First-principles data

GGA-PBEsol gives ScSbSeTe2 [P21/m] (-4.5% biaxial strain in the (001) plane) (remark: doubtful) a mean electron mass of 0.62 m_e.

PBE+D2 gives GeMoN2F4 [Amm2] (remark: doubtful) a mean electron mass of 3.96 m_e.

GGA-PBEsol gives rhombohedral As₂FeAlO₆ [R3m, #160] a mean electron mass of 2.95 m_e.

r²SCAN gives tetragonal Sr₂HfTiO₆ (strontium hafnium titanium oxide) [I4/m, #87] (remark: doubtful) a mean electron mass of 0.83 m_e.

GLLB-SC predicts that vacancy-ordered double perovskite rubidium hexabromostannate(IV) has a mean electron mass of 0.41 m_e.

GGA-PBEsol predicts that InGa3P4 [P3m1] has a mean electron mass of 0.18 m_e.

GGA-PBE predicts that monoclinic indium digermanate (6 GPa) has a mean electron mass of 0.24 m_e.

GGA-PBE gives monoclinic BaZnOSe [Pm, #6] a mean electron mass of 0.37 m_e.

GFN1-xTB (tight binding) predicts that HfTi3O8 [Cm] (at 5 GPa) has a mean electron mass of 1.91 m_e.

r²SCAN predicts that a nanosheet of PtS₂ (platinum disulphide) (ε_biax = +4% in plane) has a mean electron mass of 0.42 m_e.

WC predicts that rhombohedral BaSrNI [R3m, #160] has a mean electron mass of 0.53 m_e.

mBJ predicts that Cd2TeSe [P-4m2] (-1.2% biaxial strain in the (110) plane) has a mean electron mass of 0.15 m_e.